DFT results

r2SCAN+rVV10 run on PbTiO3(001) thin-film capacitor (polar tetragonal P4mm phase) with Ni-terminated NiAl(001) electrodes at zero bias (short circuit), 16 cation planes thick, ending in TiO2 below and PbO above, CsCl-type NiAl strained to fit the film, abrupt single-domain model, polarized away from the top interface, planes counted from the interface that the polarization points away from (remark: not checked against measurements) finished: layer-projected DOS at the Fermi energy, cation layer 7 = 1.9e-05 per eV per cation, layer-projected DOS at the Fermi energy, cation layer 8 = 5.5e-05 per eV per cation, layer-projected DOS at the Fermi energy, cation layer 9 = 0.00013 per eV per cation, layer-projected DOS at the Fermi energy, cation layer 10 = 0.0045 per eV per cation, layer-projected DOS at the Fermi energy, cation layer 11 = 0.0012 per eV per cation, layer-projected DOS at the Fermi energy, cation layer 12 = 0.15 per eV per cation
r2SCAN+rVV10 run on wurtzite Al0.67Sc0.33N(0001) thin-film capacitor with its top and bottom Mo(110) electrodes shorted together, 8 cation planes thick, ordered alloy with zigzag chains of the rarer cation, bcc Mo strained to fit the film, abrupt single-domain model, with Nb in place of the metal of the electrode's first plane at its top interface, polarized toward the top interface, planes counted from the interface that the polarization points away from (remark: not checked against measurements) finished: layer-projected DOS at the Fermi energy, cation layer 7 = 0.0085 per eV per cation, layer-projected DOS at the Fermi energy, cation layer 8 = 0.059 per eV per cation